DFT results

Formula; Space group; Case; Method; Br LVM energy (lowest of 3 modes, fixed host) [meV]; Intermediate ħω of the three localized Br modes in a rigid host lattice [meV]; Highest vibrational mode energy ħω of Br (host atoms fixed) [meV]
cobalt monosilicide (CoSi); P2₁3, No. 198; Br interstitial (Brᵢ), bromine in its most stable position, adjacent to 3 Co and 3 Si, with off-site displacement of host Co; r²SCAN; 24; 27; 37